Calculated properties

| Compound | Symmetry | System | Theory | Calculated smallest direct gap [eV] |
|---|---|---|---|---|
| Al₃As₃GaSb | Cm | -1.5% (100) biaxial strain | r2SCAN | 1.249 |
| AlF₆Rh | R-3 | uniaxial strain ε = -1.5% along [1-100] | PBEsol | 1.817 |